PBEsol ΔSCF on r2SCAN+rVV10 geometries run on bare a-InGaZnO₄, surface Zn atom (bonded to 3 O, and to O of the adsorbate; 1.6 Å below the adsorbate-free surface's top heavy atom) beside intact adsorbed H2O, coverage 0.86 × 10¹⁴ cm⁻² (remark: its lab check passed, but had no case like this; one small patch, and a learned potential made the glass; at best metastable, as a reacted form is lower) finished: zinc 2p3/2 core-electron binding energy shift (ΔCEBE) from the same level in the substrate = 0.45 eV
PBEsol ΔSCF on r2SCAN+rVV10 geometries run on hydroxylated wurtzite ZnO(0001) (5.6 bridging OH/nm²), surface Zn atom (bonded to 3 O, and to N of the adsorbate; 1.1 Å below the adsorbate-free surface's top heavy atom) beside the adsorbed product of the step OH* + aniline → NHPh* + H2O, coverage 0.92 × 10¹⁴ cm⁻² (remark: the slab has an unscreened polarization field; the slab's own field lowers the top's lines by roughly 0.2 eV against the substrate's; the product may have lower forms) finished: zinc 2p3/2 core-electron binding energy shift (ΔCEBE) from the same level in the substrate = 0.14 eV